* hafnium tantalum silicide (HfTa3Si4) (Pmmm), at 10 GPa: PET-OMAD-S (machine-learned potential) volume 15 Å³ per atom
* iron nickel boride (FeNiB2) (Pmn21), -1.5% uniaxial strain along [100]: CHGNet 0.3.0 (machine-learned potential) volume 8 Å³ per atom